Calculated properties

crystal & symmetry & functional & calculated smallest direct gap [eV] \\
\hline
Li2UF8 & I4/mmm & HSEsol & 4.715 \\